Computed values

| crystal | system | functional | remark | energy relative to the polar Pca21 film [meV per formula unit] |
|---|---|---|---|---|
| polar orthorhombic (Pca21) Hf0.5Zr0.5O2 with Ti on 6.25% of the cation sites | clamped to the polar phase's (111) plane at -3% biaxial strain, in its own lowest orientation, one quasi-random Hf15Zr15Ti2O64 cell | DFT-PBEsol | not checked against measurements | -0.9 |
| tetragonal polymorph of HfO2 (P42/nmc) | on a (001) polar-phase template at +1% epitaxial strain, each phase in its own minimum-energy orientation | DFT-PBEsol | the same calculation in r2SCAN+rVV10 missed its lab check | 81.9 |
| tetragonal (P42/nmc) ZrO2 with Ge on 6.25% of the cation sites | clamped to the polar phase's (111) plane at +2% biaxial strain, in its own lowest orientation, one quasi-random Zr30Ge2O64 cell | HSE06 on r²SCAN+rVV10 geometries | the same calculation in r2SCAN+rVV10 missed its lab check; the polar phase is strongly distorted; the tetragonal cell is distorted, and is tetragonal only on average | -17.3 |
| o-ZrO2 (Pca2₁, polar) | on a (001) polar-phase template at -2% epitaxial strain, each phase in its own minimum-energy orientation | RPA@r²SCAN on r²SCAN+rVV10 geometries | not checked against measurements | -14.3 |